Task: estimate the HSE06@PBE result for cubic lithium bismuthide.
Answer: calculated direct band gap 1.575 eV

Task: estimate the WC result for an atomically thin sheet of AsGaP2 (uniaxial strain of -0.75% parallel to the shortest primitive vector).
Answer: calculated direct band gap 0.181 eV

Q: What does HSE06@PBE give for ordered Ba0.75Sr0.25O (No. 221)?
A: The calculated direct band gap is 3.626 eV.

Task: estimate the PBE+D3(BJ) result for CdS3SeZn3 (No. 38).
Answer: calculated direct band gap 0.998 eV